With GW (G₀W₀@r2SCAN), we obtain for GaHgCl4 (P-1) (under 2 GPa) a calculated band gap of 4.87 eV.